DFT results

r²SCAN predicts that Mg3CoRh2Sn3 (P-62m) has a R(450 nm) of 42 %, a R(550 nm) of 47 %, a R(633 nm) of 59 % and a R(650 nm) of 60 %.